Calculated properties

reaction cyclo[C(CH)CCHCHCH]* → cyclo[CCCHCHCH]* + CH* on Si-terminated ZrSi2(021) (axes c < a < b) / r2SCAN+rVV10//rev-vdW-DF2 (remark: the same calculation in rev-vdW-DF2 missed its lab check; a much lower path may exist) / E_a from the adsorbed reactant: 2.10 eV
monoclinic hafnia, W–Lu complex (WHf–LuHf), charge 0, spin 1/2, about C1 symmetry, nucleus: O with 1 W at 1.96 Å, 1 Hf at 2.04 Å and 1 Lu at 2.17 Å, 1.96 Å from the atom with the most spin / r2SCAN on HSE06 geometries (remark: in a test radical the isotropic part was over 25% off the all-electron value) / ¹⁷O Fermi contact term: -1.13 MHz / anisotropic part b of the ¹⁷O hyperfine interaction (A∥ = a_iso + 2b): -4.00 MHz
amorphous InGaZnO_x (In/Ga/Zn molar ratio 2/3/1), O atom (bonded to 2 In and 2 Ga; 3.38 Å from the defect) at interstitial H (charge +1; as a hydroxyl; nearest metals Ga at 2.6 Å, Ga at 2.6 Å, In at 2.7 Å, Zn at 2.8 Å and Ga at 2.8 Å) / LAK on r2SCAN geometries (remark: such values missed their lab check; a learned potential made the glass; includes a lasting rearrangement of the glass) / ¹⁷O C_Q: -3.69 MHz
amorphous InGaZnO_x (In/Ga/Zn molar ratio 10/1/1), In atom (neighbours O at 2.09, 2.10, 2.14, 2.17 and 2.49 Å; nearest metal Zn at 3.22 Å; 1.8 Å from the defect) at an O vacancy (charge +2; the missing O was bonded to 3 In; nearest metals In at 1.8 Å, In at 2.4 Å, In at 2.5 Å, In at 3.2 Å and In at 3.3 Å) / HSE06 on r2SCAN geometries (remark: such values missed their lab check, which had only other elements; a learned potential made the glass) / C_Q (e²qQ/h) of ¹¹⁵In: -236 MHz / η_Q: 0.37
sublimation Ga2(C12H26N2O2)2(Me)2(s) → Ga2(C12H26N2O2)2(Me)2(g) (C12H26N2O2 has SMILES CN(C)CCN(CC(C)(C)[O-])CC(C)(C)[O-]), hypothetical molecular crystal isostructural with its aluminum counterpart, space group P21/c, 2 formula units per primitive cell / rev-vdW-DF2 (remark: this method missed its lab check on differences between like compounds; this functional's sublimation energies depend on the pseudopotentials) / ΔE_sub (static, no vibrations): 180.4 kJ/mol / enthalpy of sublimation at 298 K, estimated as the static sublimation energy minus 2RT: 175.5 kJ/mol / ΔE (crystal → unrelaxed gas-phase molecules): 190.6 kJ/mol / intramolecular energy change on going from the crystal conformation to the relaxed gas-phase conformation: -10.1 kJ/mol
non-crystalline Ta60Si15C25, melt-quenched, static structure / PBEsol + Kubo-Greenwood (remark: the same calculation in r2SCAN missed its lab check on glasses; some light atoms bonded to each other; a learned potential made the glass) / residual resistivity: 178 uOhm cm
A-lanthana, Cu atom occupying a La lattice site (CuLa), charge +2, spin 1, about C1 symmetry, nucleus: La with 7 O at 2.29 to 2.70 Å, 2.69 Å from the atom with the most spin / r2SCAN on HSE06 geometries (remark: a lower, rearranged state exists; the isotropic part lacks core polarization) / isotropic hyperfine constant a_iso of ¹³⁹La: -3.52 MHz / anisotropic ¹³⁹La hyperfine coupling constant b (A∥ = a + 2b): 15.4 MHz
amorphous Ga-Zn oxide (Ga:Zn = 1:1), O atom (bonded to 2 Ga and 1 Zn; 3.98 Å from the defect) at an O vacancy holding one H (charge -1; as H on metal; the missing O was bonded to 1 Ga and 3 Zn; nearest metals Zn at 1.7 Å, Ga at 1.7 Å, Zn at 1.8 Å, Zn at 2.1 Å and Zn at 3.7 Å) / LAK on r2SCAN geometries (remark: such values missed their lab check; a learned potential made the glass; it may ionize in a larger cell; metals trap two of the electrons) / ¹⁷O C_Q: 5.05 MHz
nitrided SiO2 on the polar faces of 4H-SiC, C atom (bonded to 1 H at 1.11 Å and 3 Si at 1.88 to 1.91 Å; bonded to the added H; 0.6 Å into the 4H-SiC from the interface at the Si face (0001) of 4H-SiC) at Al on Si's site with added H (charge 0; 1.5 Å into the 4H-SiC from the interface at the Si face (0001) of 4H-SiC) in a stack / DFT-HSE06 (remark: one small model of the interface) / ground-state IAO charge of C: -1.06 e
glassy InGaZnO4, reaction Ga-O + HCl → Ga-Cl + H-O of one molecule with one Ga-O bond, one 1.91 Å bond screened for low saddle-point and product energies, nearest neighbours 5 O for the attacked Ga and 3 Ga for the leaving O, whose remaining bonds lie 125° and 131° from this one / r2SCAN+rVV10 (remark: this method missed its lab check on reaction energies; a learned potential made the glass; other bonds change too; the search is unsure in glasses with a metal; the molecule falls apart with no barrier; includes a lasting rearrangement of the glass) / energy of reaction from the separated gas molecule and glass, negative when energetically favored: -1.11 eV
porous organosilicate glass (SiCOH) with a CH3:Si ratio of 2:3 (Si27C18O45H54 model), reaction Si-CH3 + HBr → Si-Br + CH4 of one molecule with one Si-CH3 bond, typical-bond average, N = 3 / rev-vdW-DF2 on r2SCAN+rVV10 geometries (remark: the same calculation in r2SCAN+rVV10 missed its lab check on reaction energies; the glass is a bond-switching model) / E(reacted glass) + E(gas-phase by-product) − E(pristine glass) − E(gas-phase reactant): -0.92 eV
Si(100)-(2×1), with one H on each dimer atom, band of the Hf-N stretch of N bonded to two C and Hf (mixed with the rock of CH3 bonded to C; 3 modes per cell) at the reacting site after the step Si-H* + Hf(NEtMe)4 → Si-Hf(NEtMe)3* + HNEtMe, 1.2 nm² cell / r2SCAN+rVV10 (remark: the product may have lower forms) / position of the band's lowest-lying mode in the harmonic approximation: 573 cm^-1 / highest harmonic frequency in the band: 583 cm^-1
amorphous ternary oxide containing indium and zinc in a mole ratio of 1 to 1, Zn atom (bonded to 4 O; 2.96 Å from the defect) at interstitial H (charge -1; as a hydroxyl; nearest metals Zn at 2.6 Å, Zn at 2.6 Å, In at 2.7 Å, In at 2.7 Å and Zn at 3.0 Å) / LAK on r2SCAN geometries (remark: such values missed their lab check; a learned potential made the glass; it may ionize in a larger cell; metals trap two of the electrons, and in HSE06 such forms are almost never as stable as charge +1; includes a lasting rearrangement of the glass) / ⁶⁷Zn quadrupole coupling C_Q (eQV_zz/h): 8.6 MHz
Si2Cl6* → SiCl2SiCl3* + Cl* on the Si-terminated NbSi2(10-12) surface with 3.9 CH3O/nm² preadsorbed, 1.53 nm² surface supercell / rev-vdW-DF2 (remark: this method missed its lab check on clean surfaces' barriers; the surface itself rearranges; the layer rearranges into a higher form than its reference, and a lower one may exist; an adsorbed state may be short-lived) / E_a from the adsorbed reactant: 0.58 eV
HfO2/SiO2 on Si0.5Ge0.5(001) strained to Si, model's 42 O atoms bonded to three Hf in the amorphous HfO2 in a stack / PBEsol on HSE06 geometries (remark: atoms' shifts narrowly missed their lab check; one small model of the interface; the alloy is an ordered stand-in; includes this model's interface dipole) / initial-state ⟨ΔBE⟩ of O 1s vs. the interior average of the amorphous SiO2 on top of the channel: -0.10 eV / lowest initial-state O 1s XPS shift from the average binding energy inside the amorphous SiO2 on the top side of the channel: -0.53 eV / highest O 1s binding-energy shift in the initial-state approximation, referenced to the average inside the amorphous SiO2 on top of the channel: 0.44 eV
adsorbate-free In2O3(111) (bixbyite), ligand transfer O* + SiF4 → O-SiF3* + F*, which hands F to a top In atom (originally bonded to 5 O), surface unit cell of 1.78 nm² / rev-vdW-DF2//r2SCAN+rVV10 (remark: not checked against measurements; a higher saddle may lie on the way; the ligand ends on another atom; the saddle covers only a later part of the step) / intrinsic barrier from the adsorbed state: 0.41 eV / energy of the transition state relative to the isolated reactants: -0.46 eV
α-quartz SiO2(10-10) with 7.6 vicinal silanols per nm², ordered monolayer of the silanetriol C12H28O3Si (O-H* + R-Si(OH)3 → O-Si(OH)2R* + H2O, R = dodecyl), molecular coverage 3.82 nm⁻², 1 per periodic cell / rev-vdW-DF2 (remark: this kind of calculation missed its lab check; the silanes aren't cross-linked) / monolayer thickness (top atom of the uncoated surface to top atom of the molecules, excluding H): 12.1 angstrom
aqueous cleavage of the Si-O bond of Si(OPO(OH)2)(OSiH3)2-OSiH3 (a cluster model of SiO2) by HF2⁻, with 3 extra explicit water molecules and 1 M etchant, via an associative route / PBE0-D3(BJ)/SMD//B3LYP-D4 (remark: this method missed its lab check) / ΔG for forming the first intermediate, an adduct, from the separate reactants at 25 °C: -2.4 kJ/mol
solid Re(C6H5O)(CO)3 (C6H5O has SMILES [O-]C=C1C=CC=C1), crystal of discrete molecules packed in P21/c, 4 f.u. in the primitive cell / r2SCAN+rVV10//rev-vdW-DF2 (remark: the same calculation in rev-vdW-DF2 missed its lab check on differences between like compounds) / ΔE_sub (static, no vibrations): 118.2 kJ/mol / enthalpy change on sublimation at 298 K: 112.2 kJ/mol
gaseous GeH2(CO), name: carbonyldihydridogermanium / binary-encounter-Bethe (BEB) theory on G0W0 levels//ωB97X-D3(BJ) (remark: not checked against measurements) / σ_ion (total, electron impact, 10 eV): 0.245 Å² / σ_ion (total, electron impact, 12 eV): 0.818 Å² / σ_ion (total, electron impact, 15 eV): 1.91 Å² / σ_ion (total, electron impact, 20 eV): 3.57 Å² / σ_ion (total, electron impact, 30 eV): 5.90 Å² / σ_ion (total, electron impact, 50 eV): 7.46 Å²
MoOCl4* → MoOCl3* + Cl* on O-precovered, Si-terminated Mo3Si(110) (14.8 O/nm²), 1.35 nm² surface supercell / optB88-vdW//rev-vdW-DF2 (remark: the same calculation in rev-vdW-DF2 missed its lab check on clean surfaces' barriers; the surface itself rearranges; an adsorbed state may be short-lived; only a state on top of the layer, and a chemisorbed one may have been missed; it may split as it lands; the layer has a lower arrangement that the search missed; the layer rearranges into a higher form than its reference, and a lower one may exist) / E_a from the adsorbed reactant: 0.51 eV
one Sr atom on unsupported monolayer hexagonal BN containing a Stone-Wales defect, landing site when arriving from above, periodic 72-atom sheet / HSE06+rVV10 on r2SCAN+rVV10 geometries (remark: the atom heals the defect) / absolute HOMO level on the vacuum scale, atom side: -4.22 eV / E_LUMO vs. vacuum level on the side with the atom: -1.74 eV
gaseous Sb(CF3), name: (trifluoromethyl)antimony / binary-encounter-Bethe (BEB) theory on G0W0 levels//ωB97X-D3(BJ) (remark: not checked against measurements) / electron-impact ionisation rate coefficient for Maxwellian electrons at kT = 2 eV: 3.3e-16 m³/s / electron-impact ionisation rate coefficient for Maxwellian electrons at kT = 3 eV: 2.2e-15 m³/s / electron-impact ionisation rate coefficient for Maxwellian electrons at kT = 5 eV: 1.3e-14 m³/s / electron-impact ionisation rate coefficient for Maxwellian electrons at kT = 10 eV: 6.2e-14 m³/s
monoclinic ZrO2 (P21/c), Nb on Zr's site next to interstitial O, charge 0, spin 1/2, about C1 symmetry, nucleus: Zr with 7 O at 2.06 to 2.30 Å, 3.13 Å from the atom with the most spin / PBEsol on HSE06 geometries (remark: this charge is never the stable one; the isotropic part lacks core polarization) / b(⁹¹Zr) (axial hf coupling, A∥ = a + 2b): 0.20 MHz
missing nitrogen atom with 2 added hydrogen atoms near the interface of Si3N4 with the polar faces of GaN, GaN(0001)/a-Si3N4, Ga face, interface 1, distance 1.5 Å into a-Si3N4 / DFT-HSE06 (remark: one site in one model; the passivant doesn't stay bonded at the defect; the defect moves or rebonds away from this site) / total spin magnetic moment (q = +3): 0.00 μB
4H-silicon carbide, Mg–B complex (MgSi–BSi), Si_k–Si_k site pair, M(q = -1) = 2 μ_B, M(q = -2) = 1 μ_B / HISS (remark: the spin is unsure; such barriers missed their lab check, and real ones can be far lower) / activation barrier for capture of an electron at charge -1, Marcus model: 2.06 eV / non-radiative hole-capture barrier by Marcus theory, starting from charge state -2: 0.40 eV
substitutional Bi at the Σ5(210)[001] symmetric tilt grain boundary in fcc Al, GB doped with 1 Bi per 0.18 nm², tension along z (GB normal) at 0 K, ε_xx = ε_yy = 0, 32-site bicrystal, min. width 4.0 Å, inter-GB distance 15 Å, ε_zz referred to the undoped bicrystal length, σ_zz > 0 for tension / DFT-r2SCAN / normal stress under 21% tensile strain: 4.0 GPa
ordered Hf0.5Zr0.5O2 (Pc, #7), W–Al complex (WHf–AlHf), polar orthorhombic phase, Hf and Zr in alternate (001) planes, charge -2, spin 3/2, about C1 symmetry, nucleus: O with 1 Zr at 2.11 Å, 1 W at 2.13 Å and 1 Hf at 2.14 Å, 2.13 Å from the atom with the most spin / PBEsol on HSE06 geometries / ¹⁷O Fermi contact term: 1.90 MHz / anisotropic part b of the ¹⁷O hyperfine interaction (A∥ = a_iso + 2b): 1.57 MHz / net unpaired spin inside the atomic Voronoi polyhedron: 0.100 electrons
amorphous InGaZnO_x (In/Ga/Zn molar ratio 1/1/2), In atom (bonded to 6 O; 3.90 Å from the defect) at an O vacancy holding one H (charge -1; as H on metal; the missing O was bonded to 1 Ga and 2 Zn; nearest metals Zn at 1.6 Å, Ga at 1.7 Å, Zn at 2.1 Å, Zn at 3.2 Å and Ga at 3.3 Å) / LAK on r2SCAN geometries (remark: such values missed their lab check, which had only other elements; a learned potential made the glass; it may ionize in a larger cell; metals trap two of the electrons, and in HSE06 such forms are almost never as stable as charge +1; the sign means little, as η is near 1) / C_Q (e²qQ/h) of ¹¹⁵In: 132 MHz
amorphous InGaZnO_x (In/Ga/Zn molar ratio 3/1/2), Zn atom (bonded to 4 O; 3.32 Å from the defect) at an O vacancy with one H 2.1 Å away (charge -1; as H on metal; the missing O was bonded to 3 In; the metals nearest to the vacant site are In at 1.8 Å, In at 2.1 Å, In at 2.5 Å, In at 3.7 Å and In at 3.7 Å) / DFT-r2SCAN (remark: such values missed their lab check; a learned potential made the glass; the structure isn't a minimum in HSE06; it may ionize in a larger cell; metals trap two of the electrons, and in HSE06 such forms are almost never as stable as charge +1) / ⁶⁷Zn quadrupole coupling C_Q (eQV_zz/h): 24.7 MHz / η_Q: 0.44
calcium at the Σ9 (114)[1-10] symmetric tilt grain boundary in bcc molybdenum, solute coverage of one atom per 0.84 nm² / DFT-r2SCAN (remark: only its sign was checked against measurements) / Rice-Wang change in cleavage work per impurity atom (negative when embrittling), impurity left in place on cleavage: -1.59 eV / ΔW_sep per unit area, no solute redistribution after cleavage: -0.30 J m-2
ZnSe (F-43m) with 6.25% of the Zn atoms replaced by Li (1.4×10²¹ cm⁻³), periodically repeated neutral dopants, lattice constants fixed at the undoped r2SCAN values, no SOC / LAK on r2SCAN geometries (remark: not checked against measurements) / rms hole–impurity matrix element times supercell volume at momentum transfer 0.78 Å⁻¹, 0.21 eV from the band edge: 29 eV Å³